Calculated properties

With r2SCAN+rVV10, we obtain for an individual Ru adatom on Ir(111) in the presence of 0.25 ML of coadsorbed C (remark: this method missed its lab check on metal adatoms; the added element's arrangement is assumed) an adatom adsorption energy, E_ads = E(slab+atom) − E(slab) − E(atom) of -7.229 eV.
Calculations on gaseous EtCpH (name: 1-ethylcyclopentadiene) with binary-encounter-Bethe (BEB) theory on G0W0 levels//ωB97X-D3(BJ) (remark: not checked against measurements) yield a total cross section for ionization by electron impact at 10 eV of 0.388 Å², a total cross section for ionization by electron impact at 12 eV of 0.966 Å², a total cross section for ionization by electron impact at 15 eV of 2.85 Å², a total cross section for ionization by electron impact at 20 eV of 6.87 Å², a total cross section for ionization by electron impact at 30 eV of 12.8 Å² and a total cross section for ionization by electron impact at 50 eV of 17.5 Å².